According to DFT-PBEsol, hcp Ru Σ7 (0001) twist grain boundary containing Cu (area per solute atom of 1.33 nm²) (remark: the same calculation in r2SCAN missed its lab check) has a segregation energy at the most stable site, relative to a substitutional site in bulk Ru (negative = favorable segregation) of -0.58 eV.